Simulation summary

SevenNet-l3i5 (machine-learned potential) run on PtPd2Ge4 in R-3m, Ni substituting for Pt, 1 in 4 finished: substitution energy = 0.47 eV
PET-MAD-S 1.6 (machine-learned potential) run on Pb5Sn2S5Se2 in Cm, #8, gallium substitutional on lead (GaPb) (site 1 of 5), substituted fraction x = 1/15 finished: substitution energy = 0.78 eV
r2SCAN+rVV10 run on Mn2NiO8, iron substitutional on manganese (FeMn) in a sheet, substituted fraction x = 1/6 finished: substitution energy = 2.81 eV
GGA-PBEsol run on V5MoFe2 in I4/mmm, #139, chromium substitutional on molybdenum (Cr_{Mo}), substituted fraction x = 1/4 finished: substitution energy = -0.20 eV
r2SCAN+SOC run on AuSn4Sb3 in Pmn21, #31, gallium substitutional on tin (GaSn) (site 1 of 3), substituted fraction x = 1/16 (remark: doubtful: it includes the strain energy of another functional's geometry) finished: substitution energy = -0.15 eV
SevenNet-l3i5 (machine-learned potential) run on A15 V3Al, ruthenium substitutional on aluminum (Ru_{Al}), substituted fraction x = 1/8 finished: substitution energy = -0.80 eV
GGA-PBEsol run on rock-salt indium monotelluride, lutetium substitutional on indium (LuIn), substituted fraction x = 1/16 finished: substitution energy = -1.87 eV
TM run on Cd2Zn2S3Se in R3m, #160, antimony substitutional on cadmium (SbCd) (site 1 of 2), substituted fraction x = 1/8 (remark: doubtful: it includes the strain energy of another functional's geometry) finished: substitution energy = 2.71 eV
r2SCAN+D3(BJ) run on titanium trisulfide in P21/m, #11, bismuth substitutional on sulfur (BiS) (site 2 of 3), substituted fraction x = 1/24 finished: substitution energy = 1.80 eV
GGA-PBEsol run on In2AlP3 in Pm, #6, silicon substitutional on aluminum (SiAl) (site 2 of 2), substituted fraction x = 1/4 finished: substitution energy = 1.63 eV
SevenNet-l3i5 (machine-learned potential) run on HfAuIn in P-6m2, #187, nickel substitutional on gold (NiAu), substituted fraction x = 1/12 finished: substitution energy = 0.17 eV
vdW-DF3-opt2 run on BaPdAuGe2 in Cmme, #67, strontium substitutional on barium (SrBa), substituted fraction x = 1/6 (remark: doubtful: it includes the strain energy of another functional's geometry) finished: substitution energy = -0.03 eV
GGA-PBEsol run on A15 V3Pd in Pm-3n, Au substituting for Pd, 1 in 8 finished: substitution energy = 0.31 eV
PET-OMat-S (machine-learned potential) run on Na2InBiI6 in R3, #146, hafnium substitutional on bismuth (HfBi), substituted fraction x = 1/4 finished: substitution energy = -1.44 eV
MACE-MPA-0 (machine-learned potential) run on 2H-NbS2 in P63/mmc, Ir substituting for Nb, 1 in 8 (remark: doubtful: it includes the strain energy of another functional's geometry) finished: substitution energy = 2.46 eV
SevenNet-0 (machine-learned potential) run on Cr23C6 in Fm-3m, #225, lead substitutional on chromium (PbCr) (4-fold site), substituted fraction x = 1/23 finished: substitution energy = 2.26 eV
SevenNet-l3i5+D3(BJ) (machine-learned potential) run on B3 aluminum antimonide, copper substitutional on aluminum (CuAl), substituted fraction x = 1/27 finished: substitution energy = 0.45 eV
GGA-PBEsol run on Rb2K4SbBi in P-6m2, #187, cesium substitutional on rubidium (CsRb) (next to 3 Bi and 6 K), substituted fraction x = 1/6 finished: substitution energy = 0.08 eV
r²SCAN run on IrGe4 in P3121, #152, molybdenum substitutional on iridium (MoIr), substituted fraction x = 1/6 finished: substitution energy = 2.18 eV
TM run on yttrium disilicide in P6/mmm, #191, lithium substitutional on silicon (LiSi), substituted fraction x = 1/16 (remark: doubtful: it includes the strain energy of another functional's geometry) finished: substitution energy = -0.81 eV
SOGGA11 run on AuAg8In3 in P3m1, #156, cadmium substitutional on silver (CdAg) (site 7 of 8), substituted fraction x = 1/32 (remark: doubtful: it includes the strain energy of another functional's geometry) finished: substitution energy = -0.06 eV
MS-PBEl run on BeZn3Se4 in P-43m, #215, sulfur substitutional on selenium (SSe), substituted fraction x = 1/16 (remark: doubtful: it includes the strain energy of another functional's geometry) finished: substitution energy = -0.19 eV
HSE run on ScTiCu4Al2 in P4/mmm, Si substituting for Al (14-fold site), 1 in 8 (remark: doubtful: it includes the strain energy of another functional's geometry) finished: substitution energy = 0.43 eV
r2SCAN+SOC run on W3RhB3 in Cmcm, #63, sulfur substitutional on boron (SB) (next to 2 B), substituted fraction x = 1/18 finished: substitution energy = 4.19 eV
LDA run on Mg2ZrTiN4 in P2/m, #10, silicon substitutional on nitrogen (SiN) (next to 3 Mg, 1 Ti and 2 Zr), substituted fraction x = 1/16 (remark: doubtful: it includes the strain energy of another functional's geometry) finished: substitution energy = 7.39 eV
r2SCAN+D3(BJ)-ATM run on aluminum in P4132, #213, substitutional zinc dopant (ZnAl) (site 1 of 2), substituted fraction x = 1/40 finished: substitution energy = 0.13 eV
r2SCAN+SOC run on TiNbWAl5 in P4/mmm, Zn substituting for Al (next to 6 Al, 2 Nb, 2 Ti and 2 W), 1 in 20 finished: substitution energy = 0.21 eV
r²SCAN run on magnesium orthosilicate in P-3m1, #164, iron substitutional on silicon (FeSi), substituted fraction x = 1/6 finished: substitution energy = 6.15 eV
GGA-PBEsol run on dicopper trioxide in Fdd2, #43, zinc substitutional on copper (ZnCu), substituted fraction x = 1/12 finished: substitution energy = -0.79 eV
rMS-RPBEl run on vanadium in Im-3m, #229, substitutional lutetium dopant (Lu_{V}), substituted fraction x = 1/32 (remark: doubtful: it includes the strain energy of another functional's geometry) finished: substitution energy = 2.10 eV
HSE run on potassium niobium oxide in Pm, #6, hafnium substitutional on potassium (HfK), substituted fraction x = 1/6 finished: substitution energy = 0.63 eV
GAM run on rhombohedral nickel carbide, beryllium substitutional on nickel (BeNi), substituted fraction x = 1/24 (remark: doubtful: it includes the strain energy of another functional's geometry) finished: substitution energy = 0.51 eV